Calculated properties

* a-InGaZnO4 cooled at a rate of 3 × 10¹² K/s, O atom (bonded to 1 In and 2 Ga at 1.84 to 2.32 Å), quenched sample no. 8, free of defects: HSE06 on r2SCAN geometries (remark: such values missed their lab check; a learned potential made the glass) ¹⁷O quadrupole coupling constant (C_Q) 4.15 MHz